{"compound": "AgGe2Te3", "space_group": "C2/m, monoclinic", "method": "r2SCAN+rVV10", "density [g/cm³]": 6.22, "energy above competing phases [meV/atom]": 58, "cohesive energy [eV/atom]": 3.14, "states at Fermi level [per eV per atom]": 0.08}